First-principles data

* LaMnRuC$_{2}$ in #119, neutral ruthenium vacancy, 25 atoms/cell: PBEsol (remark: doubtful: the average over energy may be far from the value at the Fermi level itself, and can even change the other way) mean density of states in a window of roughly ±0.4 eV centred on E$_{F}$ 0.674 states/eV per atom
* Nb5C2 in C2/c, (001) surface, 13.6 Å film: r2SCAN surface formation energy 2.48 J/m²
* potassium hexabromoiridate(IV) in #12, (001)-oriented surface, 5.9 Å slab: HSE06 maximum local spin moment 0.687 μ_B
* TiIrZn$_{2}$ in #216: HISS+SOC mean density of states in a window of roughly ±0.2 eV centred on E$_{F}$ 0.559 states/eV per atom, average v$_{F}$ 4.256 10⁵ m/s
* pyrochlore scandium disilicate, tin incorporated on the scandium sublattice, 1-in-8 replacement: r2SCAN unit-cell edge length a 9.338 Å, mean distance between the dopant and its 2 nearest neighbours 2.087 Å, relative change in volume per atom 1.212 %
* calcium triphosphide in #12, (110)-oriented surface, 10.6 Å slab: HSE12s mean density of states in a window of roughly ±0.2 eV centred on E$_{F}$ 0.377 states/eV per atom
* LuAgTe$_{2}$ in #113: HSE06 volume 28.9 A^3/atom
* MgY3Ag4 in P4/mmm: r2SCAN mean density of states in a window of roughly ±0.4 eV centred on E$_{F}$ 0.679 states/eV per atom
* calcium scandate in #141, phosphorus incorporated on the oxygen sublattice, 1-in-16 replacement: r2SCAN unit-cell edge length a 6.495 Å, c lattice constant 9.176 Å, mean distance between the dopant and its 4 nearest neighbours 2.646 Å, relative change in volume per atom 2.801 %
* Sc4PdNi2Cu in R-3m, neutral Pd vacancy, 32-atom cell: LDA mean density of states in a window of roughly ±0.4 eV centred on E$_{F}$ 0.785 states/eV per atom
* Ta$_{6}$Ag$_{3}$Au in #38: EAM (force field) (remark: doubtful: it relaxed to a cell whose proportions differ from the given one's by over 8%) shear sound speed (polycrystalline) 1.770 km/s, θ$_{D}$^el 225.2 K
* Ba$_{3}$MgO in #221: PBEsol volume 33.2 A^3/atom
* In$_{7}$Al in #225, neutral indium vacancy (next to 2 Al and 10 In), 32 atoms/cell: HSE06 (remark: doubtful) mean density of states in a window of roughly ±0.4 eV centred on E$_{F}$ 0.504 states/eV per atom
* La$_{3}$NPSb in #11, (010)-oriented surface, 12.9 Å slab: AM05 CBM depth below vacuum 2.09 eV
* Hf$_{2}$ZrIrAu$_{2}$Al$_{3}$ in #38, niobium incorporated on the zirconium sublattice, 1-in-4 replacement: LDA mean density of states in a window of roughly ±0.4 eV centred on E$_{F}$ 0.550 states/eV per atom
* GdS2 in P21/c, Bi substituting for S (next to 5 Gd), 1 in 16: r2SCAN maximum local spin moment 6.837 μ_B